Calculated properties

Compound  Symmetry  Functional  Result
ordered ZnS0.5Se0.5  No. 156  DFT (PBE)  calculated band gap 1.5 eV
Cs2NaYCl6  Fm-3m  DFT (PBEsol)  compression modulus 21 GPa